compound & space group & theory & remark & formation energy [eV per atom] \\
\hline
SnCuY & P6$_3$mc & LDA & doubtful: it includes the strain energy of another functional's geometry & -0.67 \\
Li$_3$Sb & Fm$\bar{3}$m & PET-MAD-S 1.6+D3(BJ) (machine-learned potential) & - & -0.77 \\
GeHgSeTe & P$\bar{6}$m2 & LDA & doubtful: it includes the strain energy of another functional's geometry & 0.03 \\
ZnIn4As4S & R3m & PET-OMat-S (machine-learned potential) & - & -0.30 \\
Au$_2$Pd$_2$Sr$_2$Si$_3$Ge & C2 & r2SCAN & - & -0.64 \\
Pt2RhCu5 & I4/mmm & PET-OMAD-S (machine-learned potential) & - & -0.06 \\
Al$_5$N$_2$P$_3$ & R3m & PET-MAD-S 1.6 (machine-learned potential) & - & -0.74 \\
ordered GaP$_{0.8}$As$_{0.2}$ & Imm2 & PBEsol & - & -0.38 \\
Na$_3$OI & Pm$\bar{3}$m & PBEsol & - & -1.34 \\
Lu$_3$MgN & Pm$\bar{3}$m & TPSS & - & -0.78 \\
Ba2HfS4 & I4/mmm & AM05 & - & -1.90 \\
GaLa$_2$Si & Pmc2$_1$ & MACE-MPA-0 (machine-learned potential) & - & -0.70 \\
CuCo$_3$ & P4/mmm & LDA & - & 0.10 \\
ReWS$_3$Te & P3m1 & HSE06+D3(BJ) & - & -0.57 \\
ordered Cs$_{0.25}$Rb$_{0.75}$I$_2$ & Cm & HSE06 & doubtful: it includes the strain energy of another functional's geometry & -1.19 \\
Mg3Hf2ZrIr3In3 & Imm2 & r2SCAN & - & -0.54 \\
PbSeS & Ima2 & PET-MAD-S 1.6 (machine-learned potential) & - & -0.40 \\
K5PS & P4/mmm & PBEsol+D3 & - & -0.71 \\
Mg$_2$SeBr$_2$ & P$\bar{3}$m1 & LDA & - & -1.69 \\
SnGe2Si6C & Cm & r2SCAN & - & 0.19 \\
NaSrN & Cmcm & PET-MAD-S 1.6 (machine-learned potential) & - & -0.04 \\
ordered Sn$_{0.5}$Ge$_{1.5}$C$_3$ & I$\bar{4}$m2 & r²SCAN+rVV10+SOC & - & 0.85 \\
V$_2$CGa & P6$_3$/mmc & SOGGA11 & - & -0.66 \\
InHf$_3$N & Pm$\bar{3}$m & SCAN & - & -0.84 \\
Ga$_2$AlAg$_3$Sc$_3$Li$_3$ & Imm2 & MACE-MPA-0 (machine-learned potential) & - & -0.33 \\
Y$_3$GeS$_2$ & P$\bar{3}$m1 & r2SCAN & - & -1.91 \\
Au2Mg3 & R-3m & r2SCAN & - & -0.28 \\
AlIn$_2$Hf & I$\bar{4}$m2 & SevenNet-0 (machine-learned potential) & - & -0.10 \\
ordered Cs$_{1.5}$Li$_{1.5}$P & R$\bar{3}$m & BLYP & - & -0.54 \\
Ca$_3$GeN$_3$ & R$\bar{3}$ & r2SCAN & - & -0.99 \\
AuZrGe$_2$ & P4/mmm & LDA & - & -0.48 \\
Ga$_3$RhZr$_3$Ge$_2$ & P$\bar{6}$2m & PBEsol & - & -0.70 \\